{"formula": "amorphous Mg0.7Ta0.3O1.45 on monolayer MoS2", "xc": "r2SCAN", "remark": "a learned potential made the glass; this method failed its lab check", "insulator density [g/cm³]": 5.196, "insulator's optical permittivity": 3.300}
{"formula": "B1 cadmium oxide (100) with an A15 tungsten(100) overlayer", "xc": "r2SCAN+rVV10", "remark": "this method failed a lab check: work of separation", "work of separation [J/m²]": 3.09}
{"formula": "orthorhombic Bi2GeO5(100) with a layered perovskite Ca3Ti2O7(100) overlayer", "xc": "r2SCAN+rVV10", "work of separation [J/m²]": 1.63, "shortest distance across [Å]": 2.20, "interface dipole [eV]": -2.68}
{"formula": "tetragonal MgAs4(101) grown on tetragonal BST50(110) [perovskite (100)]", "xc": "r2SCAN+rVV10 with HSE06 band edges", "valence offset (film less substrate) [eV]": 2.62, "conduction offset (film less substrate) [eV]": 0.72}
{"formula": "Fm-3m LaMg3(110) on Ia-3 In2O3(110)", "xc": "r2SCAN+rVV10", "remark": "this method failed a lab check: work of separation", "work of separation [J/m²]": 3.04}
{"formula": "Pt2Sn3 on Si(111)", "xc": "r2SCAN", "interface energy [J/m²]": 0.54}
{"formula": "Ge on (001)-oriented Si0.25Ge0.75 with In occupying Ge or Si lattice sites at the interface", "case": "2D concentration of 1.59×10¹⁴ atoms per cm²", "xc": "r2SCAN", "remark": "the alloy is an ordered stand-in", "energy relative to the main interface site (in place of Ge, in the first atomic layer of Ge) [eV]": 0.02, "energy relative to the main interface site (in place of Ge, in the second atomic layer of Ge) [eV]": 0.00, "energy relative to the main interface site (in place of Ge, in the interior of Ge) [eV]": -0.02}
{"formula": "silicon(001)–Ir2Si interface, with interfacial Zr", "xc": "r2SCAN with HSE06 band edges", "remark": "this method failed its lab check", "electron barrier [eV]": 0.66, "hole barrier [eV]": 0.46}